{"formula": "tetragonal Mn2IrGe", "sg": "P4/mmm", "xc": "DFT-LDA", "noncollinear (NCL) energy gain ΔE vs. the lowest collinear (CL) state [meV per magnetic atom]": 21.8, "frozen-geometry noncollinear (NCL) energy gain [meV per magnetic atom]": 22.1, "E(lowest coplanar or collinear) − E(noncoplanar) [meV per magnetic atom]": 0.0, "energy lowering from the trial's own spin structure to the most stable one found, whether collinear or non-collinear [meV per magnetic atom]": 24.7, "relative spin angle θ for the closest neighbors that are not collinear [deg]": 108, "resultant moment per magnetic site with spin orientations relaxed [μB]": 1.22}
{"formula": "MnPd2F6", "sg": "Aea2", "xc": "r²SCAN+U", "noncollinear (NCL) energy gain ΔE vs. the lowest collinear (CL) state [meV per magnetic atom]": 0.0, "frozen-geometry noncollinear (NCL) energy gain [meV per magnetic atom]": 0.0, "E(lowest coplanar or collinear) − E(noncoplanar) [meV per magnetic atom]": 0.0, "energy lowering from the trial's own spin structure to the most stable one found, whether collinear or non-collinear [meV per magnetic atom]": 0.0, "resultant moment per magnetic site with spin orientations relaxed [μB]": 0.00, "magnetisation with non-collinear order allowed [T]": 0.00}
{"formula": "tetragonal CrSbO4", "sg": "I4_1md", "xc": "r²SCAN+U", "noncollinear (NCL) energy gain ΔE vs. the lowest collinear (CL) state [meV per magnetic atom]": 0.0, "frozen-geometry noncollinear (NCL) energy gain [meV per magnetic atom]": 0.0, "E(lowest coplanar or collinear) − E(noncoplanar) [meV per magnetic atom]": 0.0, "energy lowering from the trial's own spin structure to the most stable one found, whether collinear or non-collinear [meV per magnetic atom]": 0.0, "resultant moment per magnetic site with spin orientations relaxed [μB]": 0.00, "magnetisation with non-collinear order allowed [T]": 0.00}
{"formula": "orthorhombic CoTiVS4", "sg": "Imma", "xc": "DFT (r2SCAN)", "noncollinear (NCL) energy gain ΔE vs. the lowest collinear (CL) state [meV per magnetic atom]": 0.0, "frozen-geometry noncollinear (NCL) energy gain [meV per magnetic atom]": 0.0, "E(lowest coplanar or collinear) − E(noncoplanar) [meV per magnetic atom]": 0.0, "energy lowering from the trial's own spin structure to the most stable one found, whether collinear or non-collinear [meV per magnetic atom]": 0.0, "resultant moment per magnetic site with spin orientations relaxed [μB]": 0.00, "magnetisation with non-collinear order allowed [T]": 0.00}
{"formula": "cubic spinel MgV2O4", "xc": "DFT (r2SCAN)", "noncollinear (NCL) energy gain ΔE vs. the lowest collinear (CL) state [meV per magnetic atom]": 0.0, "frozen-geometry noncollinear (NCL) energy gain [meV per magnetic atom]": 0.0, "E(lowest coplanar or collinear) − E(noncoplanar) [meV per magnetic atom]": 0.0, "energy lowering from the trial's own spin structure to the most stable one found, whether collinear or non-collinear [meV per magnetic atom]": 0.0, "resultant moment per magnetic site with spin orientations relaxed [μB]": 0.00, "magnetisation with non-collinear order allowed [T]": 0.00}
{"formula": "Al2Cr2S5", "sg": "P1", "xc": "DFT (r2SCAN)", "noncollinear (NCL) energy gain ΔE vs. the lowest collinear (CL) state [meV per magnetic atom]": 0.0, "frozen-geometry noncollinear (NCL) energy gain [meV per magnetic atom]": 0.0, "E(lowest coplanar or collinear) − E(noncoplanar) [meV per magnetic atom]": 0.0, "energy lowering from the trial's own spin structure to the most stable one found, whether collinear or non-collinear [meV per magnetic atom]": 0.0, "resultant moment per magnetic site with spin orientations relaxed [μB]": 0.00, "magnetisation with non-collinear order allowed [T]": 0.00}
{"formula": "monoclinic Fe2Ga2GeN5", "sg": "C2", "xc": "DFT (r2SCAN)", "noncollinear (NCL) energy gain ΔE vs. the lowest collinear (CL) state [meV per magnetic atom]": 0.0, "frozen-geometry noncollinear (NCL) energy gain [meV per magnetic atom]": 0.0, "E(lowest coplanar or collinear) − E(noncoplanar) [meV per magnetic atom]": 0.0, "energy lowering from the trial's own spin structure to the most stable one found, whether collinear or non-collinear [meV per magnetic atom]": 0.0, "resultant moment per magnetic site with spin orientations relaxed [μB]": 0.00, "magnetisation with non-collinear order allowed [T]": 0.00}
{"formula": "orthorhombic Li2FeScO4", "sg": "Imma", "xc": "r²SCAN+U", "noncollinear (NCL) energy gain ΔE vs. the lowest collinear (CL) state [meV per magnetic atom]": 0.0, "frozen-geometry noncollinear (NCL) energy gain [meV per magnetic atom]": 0.0, "E(lowest coplanar or collinear) − E(noncoplanar) [meV per magnetic atom]": 0.0, "energy lowering from the trial's own spin structure to the most stable one found, whether collinear or non-collinear [meV per magnetic atom]": 0.0, "resultant moment per magnetic site with spin orientations relaxed [μB]": 0.00, "magnetisation with non-collinear order allowed [T]": 0.00}
{"formula": "trigonal FeOF", "sg": "P31m", "xc": "r²SCAN+U", "noncollinear (NCL) energy gain ΔE vs. the lowest collinear (CL) state [meV per magnetic atom]": 0.0, "frozen-geometry noncollinear (NCL) energy gain [meV per magnetic atom]": 0.0, "E(lowest coplanar or collinear) − E(noncoplanar) [meV per magnetic atom]": 0.0, "energy lowering from the trial's own spin structure to the most stable one found, whether collinear or non-collinear [meV per magnetic atom]": 0.0, "resultant moment per magnetic site with spin orientations relaxed [μB]": 1.67, "magnetisation with non-collinear order allowed [T]": 0.60}
{"formula": "CaFe4Al8", "sg": "I4/mmm", "xc": "DFT (r2SCAN)", "noncollinear (NCL) energy gain ΔE vs. the lowest collinear (CL) state [meV per magnetic atom]": 0.0, "frozen-geometry noncollinear (NCL) energy gain [meV per magnetic atom]": 0.0, "E(lowest coplanar or collinear) − E(noncoplanar) [meV per magnetic atom]": 0.0, "energy lowering from the trial's own spin structure to the most stable one found, whether collinear or non-collinear [meV per magnetic atom]": 0.0, "resultant moment per magnetic site with spin orientations relaxed [μB]": 1.93, "magnetisation with non-collinear order allowed [T]": 0.47}
{"formula": "NbMnP", "sg": "P-62m", "xc": "DFT (r2SCAN)", "noncollinear (NCL) energy gain ΔE vs. the lowest collinear (CL) state [meV per magnetic atom]": 6.1, "frozen-geometry noncollinear (NCL) energy gain [meV per magnetic atom]": 8.2, "E(lowest coplanar or collinear) − E(noncoplanar) [meV per magnetic atom]": 0.0, "energy lowering from the trial's own spin structure to the most stable one found, whether collinear or non-collinear [meV per magnetic atom]": 6.1, "relative spin angle θ for the closest neighbors that are not collinear [deg]": 120, "resultant moment per magnetic site with spin orientations relaxed [μB]": 0.00}
{"formula": "hexagonal Fe3NiSb4", "sg": "P6_3/mmc", "xc": "DFT (r2SCAN)", "noncollinear (NCL) energy gain ΔE vs. the lowest collinear (CL) state [meV per magnetic atom]": 2.5, "frozen-geometry noncollinear (NCL) energy gain [meV per magnetic atom]": 4.3, "E(lowest coplanar or collinear) − E(noncoplanar) [meV per magnetic atom]": 0.0, "energy lowering from the trial's own spin structure to the most stable one found, whether collinear or non-collinear [meV per magnetic atom]": 2.5, "relative spin angle θ for the closest neighbors that are not collinear [deg]": 120, "resultant moment per magnetic site with spin orientations relaxed [μB]": 0.00}
{"formula": "Mn3B", "sg": "P6322", "xc": "DFT (r2SCAN)", "noncollinear (NCL) energy gain ΔE vs. the lowest collinear (CL) state [meV per magnetic atom]": 55.4, "frozen-geometry noncollinear (NCL) energy gain [meV per magnetic atom]": 60.9, "E(lowest coplanar or collinear) − E(noncoplanar) [meV per magnetic atom]": 7.8, "energy lowering from the trial's own spin structure to the most stable one found, whether collinear or non-collinear [meV per magnetic atom]": 55.4, "relative spin angle θ for the closest neighbors that are not collinear [deg]": 134, "resultant moment per magnetic site with spin orientations relaxed [μB]": 0.00}
{"formula": "monoclinic FeSbO4", "sg": "Cm", "xc": "r²SCAN+U", "noncollinear (NCL) energy gain ΔE vs. the lowest collinear (CL) state [meV per magnetic atom]": 0.0, "frozen-geometry noncollinear (NCL) energy gain [meV per magnetic atom]": 0.0, "E(lowest coplanar or collinear) − E(noncoplanar) [meV per magnetic atom]": 0.0, "energy lowering from the trial's own spin structure to the most stable one found, whether collinear or non-collinear [meV per magnetic atom]": 0.0, "resultant moment per magnetic site with spin orientations relaxed [μB]": 1.67, "magnetisation with non-collinear order allowed [T]": 0.29}
{"formula": "triclinic LaBiIrO6", "sg": "P-1", "xc": "DFT (r2SCAN)", "noncollinear (NCL) energy gain ΔE vs. the lowest collinear (CL) state [meV per magnetic atom]": 0.0, "frozen-geometry noncollinear (NCL) energy gain [meV per magnetic atom]": 0.0, "E(lowest coplanar or collinear) − E(noncoplanar) [meV per magnetic atom]": 0.0, "energy lowering from the trial's own spin structure to the most stable one found, whether collinear or non-collinear [meV per magnetic atom]": 0.0, "resultant moment per magnetic site with spin orientations relaxed [μB]": 0.00, "magnetisation with non-collinear order allowed [T]": 0.00}
{"formula": "Sc2Mn3Rh", "sg": "P63/mmc", "xc": "DFT (r2SCAN)", "noncollinear (NCL) energy gain ΔE vs. the lowest collinear (CL) state [meV per magnetic atom]": 0.0, "frozen-geometry noncollinear (NCL) energy gain [meV per magnetic atom]": 0.0, "E(lowest coplanar or collinear) − E(noncoplanar) [meV per magnetic atom]": 0.0, "energy lowering from the trial's own spin structure to the most stable one found, whether collinear or non-collinear [meV per magnetic atom]": 0.0, "resultant moment per magnetic site with spin orientations relaxed [μB]": 0.82, "magnetisation with non-collinear order allowed [T]": 0.29}
{"formula": "orthorhombic TaMn6Ir6", "sg": "Cmmm", "xc": "DFT (r2SCAN)", "noncollinear (NCL) energy gain ΔE vs. the lowest collinear (CL) state [meV per magnetic atom]": 49.1, "frozen-geometry noncollinear (NCL) energy gain [meV per magnetic atom]": 40.9, "E(lowest coplanar or collinear) − E(noncoplanar) [meV per magnetic atom]": 0.0, "energy lowering from the trial's own spin structure to the most stable one found, whether collinear or non-collinear [meV per magnetic atom]": 49.1, "energy gain of the most stable spin configuration, collinear or otherwise, over ferromagnetic alignment [meV per magnetic atom]": 437}